According to DFT (PBEsol), 1/4 ML N on Ru(0001) (remark: the added element's arrangement is assumed) has a d-band centre of top-layer Ru relative to the Fermi level of -1.66 eV. At the RPBE-D3//r²SCAN+rVV10 level, dicobalt hexacarbonyl tert-butylacetylene adsorbed on α-cristobalite SiO2(101) with 2.4 OSiMe3 and 2.4 OH per nm² (not dissociated, surface concentration 0.61E14 cm-2) (remark: not checked against measurements; one of several forms of this termination) shows an adsorption energy (negative if bound) of -0.61 eV.